Computed values

diffusion of titanium in bulk molybdenum was studied in r²SCAN (remark: this method missed its lab check), where its ΔE_sub of Ti relative to the most stable Ti state there equals 0.00 eV and its relative energy of the substitutional Ti–vacancy pair on Mo sites, referenced to the most stable Ti state there equals 3.07 eV.

Within r²SCAN, Ti migration along the N-terminated Rh(111)/TiN(111) coincidence interface (16:13 lattice match, 13.9° rotation, strains of -0.4% and -0.4% in TiN) (remark: this method missed its lab check; an idealized interface) is found to have a ΔE_sub of Ti relative to the most stable Ti state there of 0.00 eV and a relative energy of the substitutional Ti–vacancy pair on Rh sites, referenced to the most stable Ti state there of 0.41 eV.